Simulation summary

* trigonal CV₂ [P3̄m1, no. 164], +1.2% uniaxial strain along [0001]: HSE06 mean density of states in a window of roughly ±0.2 eV centred on E_F 0.321 states/eV per atom, Fermi-surface average of v_F 2.704 10⁵ m/s, strain-induced change in total energy 2.378 meV per atom, longitudinal stress in uniaxial tension (+) or compression (−) 5.550 GPa
* TiGaBr6 [R-3]: MVS mean density of states in a window of roughly ±0.2 eV centred on E_F 0.360 states/eV per atom
* tetragonal RuTa [P4/nmm, no. 129]: optB88-vdW mean density of states in a window of roughly ±0.2 eV centred on E_F 0.896 states/eV per atom, Fermi-surface average of v_F 3.202 10⁵ m/s
* HfRh5 [Cmmm], at 6 GPa: r2SCAN mean density of states in a window of roughly ±0.2 eV centred on E_F 1.030 states/eV per atom
* Sc2FeIr [P4/mmm]: MN15-L mean density of states in a window of roughly ±0.2 eV centred on E_F 0.860 states/eV per atom, Fermi-surface average of v_F 3.029 10⁵ m/s, spin polarization around the Fermi energy -67.20 %, max. atomic spin moment m_s 2.723 μB
* cubic NiRb₃H₆ [Fm3̄m, no. 225]: LDA mean density of states in a window of roughly ±0.2 eV centred on E_F 0.302 states/eV per atom, polycrystalline shear modulus in the Voigt-Reuss-Hill approximation 13.63 GPa, polycrystalline Young's modulus (Hill) 34.55 GPa, elastic constant C11 42.99 GPa, elastic constant C12 15.64 GPa, elastic constant C44 13.60 GPa
* tetragonal Ga₃Co₄Cr [P4/mmm, no. 123]: HSE06 mean density of states in a window of roughly ±0.2 eV centred on E_F 0.383 states/eV per atom, spin polarization around the Fermi energy -44.66 %, max. atomic spin moment m_s 2.604 μB
* Hf2S [P63/mmc], +1.5% shear strain between [0001] and [11-20]: BLYP mean density of states in a window of roughly ±0.2 eV centred on E_F 0.464 states/eV per atom